Computed values

1. amorphous In-Ga-Zn-O (In:Ga:Zn = 1:3:6), Zn atom (neighbours O at 1.96, 2.01, 2.16 and 2.20 Å; H at 1.73 Å; nearest metal Ga at 3.09 Å; 1.73 Å from the defect) at an O vacancy holding one H (charge 0; as H on metal; the missing O was bonded to 1 Ga and 2 Zn; nearest metals Ga at 1.7 Å, Zn at 1.8 Å, Zn at 2.2 Å, Zn at 2.6 Å and Ga at 3.2 Å): HSE06 on r2SCAN geometries (remark: not checked against measurements; a learned potential made the glass; the isotropic part lacks core polarization; this form is never the stable one in HSE06) isotropic part of the ⁶⁷Zn hyperfine interaction 37.9 MHz, smallest-magnitude ⁶⁷Zn A-tensor principal component 33.2 MHz, principal ⁶⁷Zn hyperfine coupling constant of intermediate magnitude 34.4 MHz, principal ⁶⁷Zn HFCC (largest in magnitude) 46.0 MHz
2. CHCHCC on the Al/Rh-terminated (110) surface of RhAl: r2SCAN+rVV10//rev-vdW-DF2 (remark: the same calculation in rev-vdW-DF2 missed its lab check) formation energy (reference species: CH4(g), H2(g)) 6.41 eV
3. 4H-silicon carbide, Fe substitutional on Si (Fe_Si), on the 2b site with 4 C neighbours at a mean 1.89 Å: DD-RSH-CAM (remark: a charge may not be stable; this method missed its lab check) lowest value of q among the stable charge states -2 e
4. gas-phase dissociative electron attachment e⁻ + ZnCl(dmp) → ZnCl + dmp⁻, dmp: 3-dimethylaminopropyl: ωB97M-V//ωB97X-D3(BJ) (remark: not checked against measurements) reaction threshold energy from thermochemistry at 0 K 3.56 eV
5. rutile MgF2 [P42/mnm], W on Mg's site: DFT (r2SCAN) (remark: the spin is unsure) m_loc(W), q = +3, PAW-sphere projection 0.89 Bohr magnetons, m_loc(W), q = +2, PAW-sphere projection 1.78 Bohr magnetons, m_loc(W), q = +1, PAW-sphere projection 2.67 Bohr magnetons, m_loc(W), q = 0, PAW-sphere projection 1.82 Bohr magnetons, m_loc(W), q = -2, PAW-sphere projection 3.34 Bohr magnetons
6. Rh(CH2CHCH2)* dissociation into Rh* and CH2CHCH2* on O-precovered Rh(111) (11.9 O/nm²), 1.01 nm² cell: r2SCAN+rVV10//rev-vdW-DF2 (remark: the same calculation in rev-vdW-DF2 missed its lab check on clean surfaces' barriers; the layer rearranges into a higher form than its reference, and a lower one may exist; the barrier may be too high, as the path starts above the reactants' lowest state; the slab's lower magnetic state isn't used) ETS − EIS, with the adsorbed reactant as initial state 2.61 eV, reverse activation barrier from the separately adsorbed products 1.90 eV
7. amorphous InGaZnO4 (cooled at 3 K/ps), Ga atom (with a share of the trapped electrons; neighbours O at 1.87, 1.89 and 1.93 Å; nearest metal In at 2.67 Å; 3.57 Å from the defect) at interstitial H (charge -1; as a hydroxyl; nearest metals Ga at 2.4 Å, In at 2.5 Å, Zn at 2.6 Å, In at 2.6 Å and Ga at 3.5 Å): HSE06 ΔSCF on r2SCAN geometries (remark: not checked against measurements; a learned potential made the glass; metals trap two of the electrons, and in HSE06 such forms are almost never as stable as charge +1; includes a lasting rearrangement of the glass; without the cell's charged background, about 0.2 eV higher per unit of positive charge) Ga 2p XPS binding energy shift vs. the mean over Ga atoms in the defect-free film -0.28 eV
8. clean W(110), reaction Hf(NMe2)4 → C8H23HfN4* + H* (by C-H scission; Hf(NMe2)4 = tetrakis(dimethylamido)hafnium) at a full inhibitor layer of (dimethylamino)trimethylsilane (bound by SiMe3(NMe2) → SiC5H14N* + ½ H2; 2.0 per nm²), less one molecule per cell,, 1.48 nm² cell: rev-vdW-DF2//r2SCAN+rVV10 (remark: not checked against measurements) reaction energy from the separated reactants to the adsorbed products -2.21 eV
9. hydroxylated m-ZrO2(-111) with 4.5 × 10¹⁴ bridging OH/cm², reaction [C6H6N]* + MoCl5 → Cl* + [C6H6N]MoCl4 at a full inhibitor layer of aniline (bound by aniline + OH* → C6H6N* + H2O; 2.3 per nm²), less one molecule per cell,, 1.33 nm² cell, gas at 10 Pa: transition-state theory on HSE06-D3(BJ)//r2SCAN+rVV10 (remark: not checked against measurements; in the adsorbed product the ligand only bridges to the surface; no saddle was found; other bonds change too; the products lie above the transition state; with estimated vibrations) common logarithm of the net per-site reaction rate in s⁻¹ at 250 °C, competition from other reactions ignored -6.8, common logarithm of the net per-site reaction rate in s⁻¹ at 400 °C, competition from other reactions ignored -1.1, common logarithm of the net per-site reaction rate in s⁻¹ at 550 °C, competition from other reactions ignored 2.5
10. the gas-phase dissociative electron attachment e⁻ + MoCpH(CO)2 → MoCp(CO)2⁻ + H: B2GP-PLYP-D3(BJ)//ωB97X-D3(BJ) (remark: not checked against measurements; a ground state's spin is unsure) reaction threshold energy from thermochemistry at 0 K 0.80 eV
11. gas-phase proton-transfer reaction RhCl(CO)2 + HCOOH → Rh(HCOO)(CO)2 + HCl: r2SCAN-D4//ωB97X-D3(BJ) (remark: the same calculation in ωB97M-V missed its lab check on transition metals' reaction enthalpies) enthalpy change of the reaction at 298 K -35.7 kJ/mol
12. aqueous cleavage of the Hf-O bond of Hf(OH)3-OY(OH)2(H2O) (a cluster model of doped or mixed HfO2) by OH⁻, 3 further explicit waters, etchant at 1 mol/L, hydrolysis: r2SCAN-D4/SMD//B3LYP-D4 (remark: this method missed its lab check; the metal has fewer neighbors than in many solids, so may react far more easily than its film; the metal may hold too few waters; ωB97M-V's barriers on metals are below measured ones; forms with a further bridge, which can be much lower, were left out) Gibbs free energy barrier at 25 °C (largest rise from the reactants or any preceding minimum) 56.1 kJ/mol, log10(k_Eyring/s⁻¹) per bond at 25 °C with 1 mol/L etchant 3.0